First-principles data

Within r2SCAN+rVV10, AlBiBr6 (P-1) (remark: without LO-TO splitting) is found to have a highest zone-center phonon of 426 cm⁻¹. Within r²SCAN, BaCu3O4 (Cmmm) (remark: without LO-TO splitting) is found to have a highest zone-center phonon of 593 cm⁻¹. Within r2SCAN+rVV10, Ag2HgS2SnTe2 (C2) (remark: without LO-TO splitting) is found to have a highest zone-center phonon of 326 cm⁻¹. O14P2Sr2Te2Zn3 (P2_1/c) was studied in r²SCAN (remark: has imaginary modes; without LO-TO splitting), where its highest zone-center phonon equals 1098 cm⁻¹. Within r2SCAN+U, MgCoFe4O8 (R3m) (remark: without LO-TO splitting) is found to have a highest zone-center phonon of 679 cm⁻¹. Within r2SCAN+rVV10, AuO4S (Pbca) (remark: without LO-TO splitting) is found to have a highest zone-center phonon of 1329 cm⁻¹. C6Cd2N6Ru (P-31m) was studied in r²SCAN (remark: without LO-TO splitting), where its highest zone-center phonon equals 2167 cm⁻¹. NaCeP2O7 (Pnma) was studied in r2SCAN+U (remark: has imaginary modes; without LO-TO splitting), where its highest zone-center phonon equals 1225 cm⁻¹.